Calculated properties

Compound & Symmetry & Case & Method & Remark & Result \\
\hline
cubic Sn2PdAg3Zr2 & Pn-3m & - & HSE06 & - & volume 19.1 Å³/atom \\
tetragonal CuNi6Ir & P4/mmm & substitutional Co impurity at the Ir site, substituted fraction x = 1/4 & PBEsol & - & density of states within about 0.4 eV of the Fermi level 1.417 states/eV per atom; spin polarisation near the Fermi level -32.37 %; net spin moment of the cell 14.62 μB; largest spin moment on one atom 1.872 μB \\
monoclinic Al3Sc4N7 & Cm & neutral N vacancy (site 5 of 7), simulation box of 42 atoms & PBEsol & - & calculated gap between filled and empty levels 0.000 eV \\
orthorhombic NiIrGe2 & Pmc2_1 & - & PET-OMat-S (machine-learned potential) & - & lowest optical phonon at the zone centre (negative if imaginary) 87.26 cm⁻¹ \\
rhombohedral Zn2Si33C35 & R3 & dopants far apart & HISS & - & calculated widest gap near the Fermi level 2.062 eV; net spin moment of the cell 4 μB; largest spin moment on one atom 0.316 μB \\
Zn2NBr & Pna21 & (100) surface, 9.3 Å film & PET-OMAD-S (machine-learned potential) & - & surface energy 0.64 J/m2 \\
RbNaCuAs & Ama2 & - & PBEsol & - & density 3.940 g/cm³; mean distance to the nearest neighbour 2.798 Å; lattice constant a 5.734 Å; lattice constant b 7.430 Å; lattice constant c 9.771 Å; mean distance from Na to its 15 nearest neighbours 3.581 Å \\
monoclinic Pd2AsSe(001) slab & P2_1/c & t_film = 8.5 Å & r2SCAN+rVV10 & doubtful: it includes the strain energy of another functional's geometry & surface energy 1.07 J/m2 \\
monoclinic Ag4SbSe4 & C2/m & - & rMS-RPBEl & doubtful: it includes the strain energy of another functional's geometry & formation energy 0.01 eV/atom \\
GaAl5As3Sb3 & P3m1 & Se substituting for As (next to 3 Al and 1 Ga), 1 in 12 & HSE06 & doubtful & substitution energy 0.59 eV \\
orthorhombic RhHfSi(100) slab & Pnma & t_film = 12.9 Å & PBEsol & - & calculated band gap 0.00 eV \\
trigonal Pt4TiSe5Te5 & P3m1 & - & r²SCAN & - & density of states within about 0.4 eV of the Fermi level 0.372 states/eV per atom; spin polarisation near the Fermi level 10.94 %; largest spin moment on one atom 0.178 μB \\
RuTi2Si2 & - & (100) slab, ≈9-Å-thick layer, indices in the ordered crystal's lattice basis & WC & - & calculated band gap 0.00 eV \\
Bi2Sb2SeTe5 & P2/m & - & HSE06+D3 & - & volume 32.4 Å³/atom \\
monoclinic Ba4GeBr4 & C2/m & - & PET-MAD-S 1.6 (machine-learned potential) & - & formation energy -2.03 eV/atom \\
Ti2PdS6 & P-1 & sheet, 2 layers & HSE06+D3 & - & electron affinity 5.13 eV \\